Calculated properties

monoclinic Sb3Se4 in C2/m, #12; r²SCAN+rVV10; intraband plasma frequency 2.67 eV; Fermi velocity vF (rms) 5.40 ×10⁵ m/s; figure of merit ρ0λ 39.6 ×10⁻¹⁶ Ω m²; minimum plasma energy ħω_p 1.35 eV; largest principal plasma frequency 3.28 eV; product of resistivity and electron mean free path along the most favourable axis 27.8 ×10⁻¹⁶ Ω m²
tetragonal Ti3Tc2Ag in P4/mmm, #123; r²SCAN; Bader partial charge averaged over Ti sites 1.29 e; Bader partial charge averaged over Tc sites -1.43 e; Bader partial charge averaged over Ag sites -1.01 e
tetragonal Rb2AuF5 in P4/mmm, #123; r²SCAN+SOC; spin splitting of the valence band 0.00 meV; valence-band spin-splitting coefficient α 0.00 eV Å; CB spin splitting 0.00 meV; conduction-band spin-splitting constant α 0.00 eV Å
Ba3BiN2 in Cmcm; r²SCAN+rVV10; m*_DOS (electrons) 0.59 mₑ; electron effective density of states (Nc) at room temperature 1.2e+19 cm⁻³; energy distance to the next-lowest conduction band with the same spin orientation 0.11 eV; effective mass of holes 1.5 mₑ; effective hole mass for density of states calculations 2.5 mₑ; effective DOS Nv (T = 300 K) 9.8e+19 cm⁻³
trigonal KLiIrCl6 in P-31c, #163; r²SCAN+rVV10; formation energy from the elements -1.35 eV per atom
Sn4Se5S in C2/m; HSE; calculated fundamental gap including spin–orbit effects 0.00 eV
monoclinic CeWO5 in C2/c, #15; r²SCAN+SOC; Eg (r2SCAN+SOC) 1.47 eV
HfZrCN in R3m; r²SCAN; G-modulus 189 GPa; elastic modulus 455 GPa; lateral contraction ratio ν 0.20; volumetric mass density 9.97 g cm⁻³; bulk modulus B 255 GPa; elastic anisotropy index Aᵁ 0.03